Compound  Space group  Method  Volume [A^3/atom]
CuFe$_2$F$_8$  C2/m  r²SCAN+U  12.9
RbLaHf$_2$O$_6$  P4/nbm  r2SCAN  13.9